Computed values

When Imma Zn2SnO4(101) [spinel (111)] on P63/mmc Sc2O2S(0001) is calculated with r²SCAN+rVV10, the ideal work of separation is 1.14 J/m2 and the interface dipole is -0.26 eV.

We ran r²SCAN+rVV10 on P4/mbm Mo3B2(201) on Ia-3d Y3Al5O12(110) (remark: this method failed a lab check: work of separation) and found that its ideal work of separation is 1.85 J/m2.

We ran r²SCAN+rVV10 on SnO₂ (110)/PdSe (110) and found that its ideal work of separation is 0.50 J/m2 and its interface dipole is 0.54 eV.

When SrMg₂Bi₂ (10-11)/SiO₂ (101) (I-42d) is calculated with r²SCAN+rVV10, the ideal work of separation is 0.47 J/m2 and the interface dipole is -0.60 eV.